Computed values

- Fe2LaP2 (I4/mmm): r2SCAN, quasi-harmonic to first order mean linear thermal expansion at 300 K by r2SCAN 11.1 10⁻⁶/K, mean linear thermal expansion from 300 to 1000 K by r2SCAN 11.8 10⁻⁶/K, mean Grüneisen parameter at 300 K by r2SCAN 1.364, thermal pressure coefficient at 300 K by r2SCAN 3.04 MPa/K
- Ta3LiB8 (P6/mmm): r2SCAN, quasi-harmonic to first order mean linear thermal expansion at 300 K by r2SCAN 7.6 10⁻⁶/K, mean linear thermal expansion from 300 to 1000 K by r2SCAN 9.57 10⁻⁶/K, mean Grüneisen parameter at 300 K by r2SCAN 1.41, thermal pressure coefficient at 300 K by r2SCAN 4.11 MPa/K
- IrSb2 (P21/c): r2SCAN+rVV10, quasi-harmonic to first order mean linear thermal expansion at 300 K by r2SCAN 6.2 10⁻⁶/K, mean linear thermal expansion from 300 to 1000 K by r2SCAN 6.5 10⁻⁶/K, mean Grüneisen parameter at 300 K by r2SCAN 1.39, thermal pressure coefficient at 300 K by r2SCAN 2.46 MPa/K
- Al2Co3B2 (Cmmm): r2SCAN, quasi-harmonic to first order mean linear thermal expansion at 300 K by r2SCAN 9.4 10⁻⁶/K, mean linear thermal expansion from 300 to 1000 K by r2SCAN 10.8 10⁻⁶/K, mean Grüneisen parameter at 300 K by r2SCAN 1.64, thermal pressure coefficient at 300 K by r2SCAN 5.56 MPa/K